Co3IrTe8 (space group #12); r2SCAN+rVV10; plasma energy 3.91 eV; vF,rms 5.61 ×10⁵ m/s; ρ0λ product 19.4 ×10⁻¹⁶ Ω m²; minimum plasma energy ħω_p 2.93 eV; Drude plasma energy (maximum over directions) 4.46 eV; ρ × λ (best axis) 15.1 ×10⁻¹⁶ Ω m²
InGaBi (space group #107); r2SCAN+rVV10; plasma energy 8.88 eV; vF,rms 12.7 ×10⁵ m/s; ρ0λ product 8.50 ×10⁻¹⁶ Ω m²; minimum plasma energy ħω_p 8.06 eV; Drude plasma energy (maximum over directions) 9.27 eV; ρ × λ (best axis) 7.78 ×10⁻¹⁶ Ω m²
NiCu3 (space group Pmmn); DFT-r2SCAN; plasma energy 5.66 eV; vF,rms 5.79 ×10⁵ m/s; ρ0λ product 9.28 ×10⁻¹⁶ Ω m²; minimum plasma energy ħω_p 5.40 eV; Drude plasma energy (maximum over directions) 5.90 eV; ρ × λ (best axis) 8.66 ×10⁻¹⁶ Ω m²
MnGe2 (space group #12); DFT-r2SCAN; plasma energy 3.66 eV; vF,rms 4.02 ×10⁵ m/s; ρ0λ product 15.9 ×10⁻¹⁶ Ω m²; minimum plasma energy ħω_p 3.10 eV; Drude plasma energy (maximum over directions) 4.37 eV; ρ × λ (best axis) 11.7 ×10⁻¹⁶ Ω m²